compound	symmetry	case	method	remark	defect density required to reduce the lattice thermal conductivity by 10% at 300 K [cm⁻³]	defect density required to reduce the lattice thermal conductivity by 50% at 300 K [cm⁻³]
β-gallium oxide	C2/m, monoclinic	vacancy on O's site, neutral defect on the three-coordinate oxygen site adjoining two Ga-centered octahedra, averaged over crystal directions	HSE06 (partly with r2SCAN force constants) + T-matrix and Boltzmann transport	the same calculation in r2SCAN missed its lab check; a lower structure may have been missed; this charge state may not be the stable one	4.5e+19	9.5e+20
2H-aluminum nitride	-	Ag incorporated on the Al sublattice, defects of charge -2, no scattering by free electrons or holes, mean over crystal directions	HSE06 (partly with r2SCAN force constants) + T-matrix and Boltzmann transport	the same calculation in r2SCAN missed its lab check on dopants that give free carriers; the defect's scattering is probably a little low; from a small supercell, whose images affect the defect strongly	2.5e+18	4.5e+19
alpha-Al2O3	R-3c	Hf on Al's site, neutral, 1 unpaired electron, averaged over directions	PBEsol (partly with r2SCAN force constants) + T-matrix and Boltzmann transport	the same calculation in r2SCAN missed its lab check; leaves out scattering by the defect's spin or reorientation; may not be converged in the phonon mesh; the force constants are rough; sensitive to a small gap between the defect's levels	1.4e+19	3e+20
4H-silicon carbide	-	interstitial Mn atom, polytype 4H, defect charge +1, excl. free-carrier scattering, directional avg.	HSE06 (partly with r2SCAN force constants) + T-matrix and Boltzmann transport	the same calculation in r2SCAN missed its lab check on dopants that give free carriers; the defect's scattering is probably a little low	7e+18	9.8e+19